First-principles data

Within r2SCAN on HSE06 geometries, a substitutional Li impurity at the Ga site paired with a vacancy on the N sublattice in wurtzite gallium mononitride (charge 0, spin 1/2, about Cs symmetry, nucleus: Ga with 3 N at 1.89 to 1.90 Å, 3.47 Å from the atom with the most spin) (remark: this charge is never the stable one) is found to have a quadrupole coupling eQVzz/h of ⁶⁹Ga of 81.8 MHz and a net spin on the atom (in its Voronoi cell) of 0.148 electrons. Within HSE06, C on O's site next to Ca on Ga's site in beta-Ga2O3 (space group C2/m) (charge 0, spin 1/2, on the O site with 3 Ga at a mean 1.91 Å and the Ga site with 6 O at a mean 2.00 Å, about C1 symmetry, nucleus: Ga with 5 O at 1.99 to 2.08 Å and 1 C at 2.06 Å, 2.06 Å from the atom with the most spin) is found to have a quadrupole coupling eQVzz/h of ⁶⁹Ga of -27.6 MHz, a field-gradient asymmetry η of 0.61, a net spin on the atom (in its Voronoi cell) of 0.006 electrons, a net s spin on the atom (in its PAW sphere) of -0.003 electrons and a net d spin on the atom (in its PAW sphere) of 0.005 electrons.